PtZn2 in Fm-3m; LDA (remark: doubtful: it includes the strain energy of another functional's geometry); energy of formation -0.25 eV per atom
Ge2HfMo in No. 59, on the lattice of HfTiGe2; WC; density of states within about 0.4 eV of the Fermi level 0.643 states/eV per atom